## tetragonal LiCu2Zn (P4/mmm)
SevenNet-l3i5 (machine-learned potential) results
bulk modulus B0: 86 GPa

## orthorhombic TiVW2N2 (C222)
PET-OMat-S (machine-learned potential) results
bulk modulus B0: 223 GPa

## trigonal PbPtS4 (P-3m1)
optB88-vdW results
bulk modulus B0: 45 GPa

## orthorhombic VCuNi (Imm2)
PET-OMat-S (machine-learned potential) results
bulk modulus B0: 179 GPa

## trigonal Cd4S3Se (P3m1)
Stillinger-Weber (force field) results
bulk modulus B0: 59 GPa

## orthorhombic Ta2MoSi6 (C222)
PET-OMAD-S (machine-learned potential) results
bulk modulus B0: 184 GPa

## tetragonal YIn2AlN4 (I4/mmm)
MACE-MPA-0 (machine-learned potential) results
bulk modulus B0: 175 GPa

## CuAu-ordered GaAlAs2
optB88-vdW results
bulk modulus B0: 63 GPa